DFT results

Task: estimate the r2SCAN+DMFT at 600 K with a fixed double counting, paramagnetic result for MnRh4Ga3 [Fd-3m] (double counting: fixed, kelvin: 600).
Answer: paramagnet's largest lasting local moment along one axis by DMFT 3.97 μB and largest instantaneous local moment along one axis by DMFT 4.07 μB

Task: estimate the r2SCAN+DMFT at 600 K, paramagnetic result for GeIrO4 [P2/m] (double counting: following, kelvin: 600).
Answer: paramagnet's largest lasting local moment along one axis by DMFT 0.76 μB